LaGa6Al in P4/mmm, uniaxial strain ε = +2% along [110] by r²SCAN -> mean transverse strain -0.980 %
Fe3Ir2Ni5 in P3m1, +1.5% uniaxial strain along [0001] by GGA-PBEsol -> mean transverse strain -0.321 %
CuSn2O3 in P4mm, uniaxial strain ε = -0.75% along [110] by r2SCAN+D3(BJ) -> mean transverse strain 0.206 %
TaSiGe in P3_112, uniaxial strain ε = -0.8% along [0001] by r²SCAN -> mean transverse strain 0.152 %
Sn4S5Te3 in P3m1, uniaxial strain ε = -1% along [1-100] by r2SCAN+D3(BJ) -> mean transverse strain 0.355 %
Ti3MoAl2 in P-3m1, uniaxial strain ε = +1.5% along [0001] by r²SCAN -> mean transverse strain -0.280 %
MgZn5Se2Te4 in P3m1, +1.5% uniaxial strain along [1-100] by HSE -> mean transverse strain -0.420 %
Sr2FeIr4Ge3 in P-4m2, +0.75% uniaxial strain along [110] by GGA-PBEsol -> mean transverse strain -0.241 %
InCuAl2O4 in P-6m2, uniaxial strain ε = -2.25% along [11-20] by GGA-PBEsol -> mean transverse strain 0.403 %
Ba2InBi5 in I4mm, uniaxial strain ε = -2.4% along [110] by GGA-PBEsol -> mean transverse strain 1.042 %
Sn3Ge2SiN8 in R3m, uniaxial strain ε = +1% along [1-100] by HSE -> mean transverse strain -0.208 %
SnTe2 in P6_3mc, uniaxial strain ε = +3% along [0001] by r2SCAN+D3(BJ) -> mean transverse strain -0.594 %
NbPt4S6Se4 in P3m1, uniaxial strain ε = +2.4% along [11-20] by r2SCAN+rVV10 -> mean transverse strain -1.099 %
Hf4MgC2As in P-6m2, uniaxial strain ε = +1.6% along [0001] by r²SCAN -> mean transverse strain -0.315 %
Hf2Pt2Co2ZnGa in P-4m2, +0.75% uniaxial strain along [110] by GGA-PBEsol -> mean transverse strain -0.445 %
2H-LiTaS2, uniaxial strain ε = -1.5% along [1-100] by r²SCAN -> mean transverse strain 0.325 %
HfZr4Se5Te5 in P3m1, -1.5% uniaxial strain along [1-100] by r2SCAN+rVV10 -> mean transverse strain 0.324 %
Pd3Ni3GeSi5 in P4mm, uniaxial strain ε = -2.4% along [110] by r²SCAN -> mean transverse strain 0.538 %
Pb3Si13 in R3m, uniaxial strain ε = +1.5% along [0001] by r²SCAN -> mean transverse strain -0.300 %
V8Au in I4/mmm, uniaxial strain ε = +1% along [001] by r²SCAN -> mean transverse strain -0.331 %
Nb5Te4 in I4/m, uniaxial strain ε = +2% along [001] by r²SCAN -> mean transverse strain -0.534 %
TiSn3S8 in P3m1, +1% uniaxial strain along [1-100] by r2SCAN+D3(BJ) -> mean transverse strain -0.258 %
Y3RhAgPdGa3 in P-6, uniaxial strain ε = +1.5% along [11-20] by r²SCAN -> mean transverse strain -0.587 %
LaZn3Al in I4mm, uniaxial strain ε = +0.8% along [110] by r²SCAN -> mean transverse strain -0.230 %